DFT results

With DFT-r2SCAN, we obtain for Ag₃YMg₂ (P4/mmm, no. 123) (remark: doubtful) a bulk resistivity at room temperature of 10.7 μΩ·cm.